Calculated properties

According to PBEsol, tetragonal SrMg2Rh2 (space group P4/mbm) has a formation energy of -0.25 eV/atom.
According to MACE-MPA-0 (machine-learned potential), a Co atom occupying a Rh lattice site (14-fold site) in tetragonal Sc2FeRh5B2 (space group P4/mbm) (1 in 20) has a substitution energy of 0.82 eV.